At the PBEsol level, (Pb, Ta) co-doped anatase TiO$_2$ (1 Pb_Ti + 2 Ta_Ti in 16 f.u.) (most favorable arrangement found, P1 symmetry, no external stress) (remark: not checked against measurements) shows a lowest zone-center optical phonon frequency of the 48-atom cell without LO-TO splitting of 47 1/cm and a max. optical phonon freq. at Γ (48-atom cell, no NAC) of 928 1/cm.
At the PBEsol level, the band of the antisymmetric Ru-C stretch of CH bonded to two C and Ru (mixed with the skeletal bend at CH bonded to two C and Ru; the higher in wavenumber of 2 such; 3 modes per cell) at the reacting site after the step Ru(EtCp)2 → C14H17Ru* + H* (Ru(EtCp)2 dissociates at a C-H bond of an ethyl's CH3) on clean Ir(111) surface (slab model with a cell area of 1.0 nm²) (remark: the product may have lower forms) shows an avg. bond length (stretching bonds) of 2.166 angstrom.
According to RPBE, diffusion of the interstitial N along the (101)[010] symmetric tilt grain boundary in θ-CuAl2 (remark: not checked against measurements; a lower structure of the clean boundary exists) has an energy barrier to migration along [010] of 2.34 eV, an energy barrier to migration along [$\bar{1}$01] of 2.34 eV, a lowest activation energy for migration along the boundary minus that in the bulk of 0.84 eV and a migration barrier in the easiest direction minus the bulk's, plus the segregation energy of 0.39 eV.
According to r²SCAN, a Ga atom (bonded to 4 O; 2.89 Å from the defect) at interstitial H (charge +1; as a hydroxyl; nearest metals Zn at 2.3 Å, Ga at 2.6 Å, In at 2.6 Å, In at 2.7 Å and Ga at 2.9 Å) in amorphous In-Ga-Zn oxide (In:Ga:Zn = 2:3:1) (remark: such values missed their lab check; a learned potential made the glass; the sign means little, as η is near 1) has a C_Q(⁷¹Ga) of 17.9 MHz and a quadrupole asymmetry parameter η of 0.91.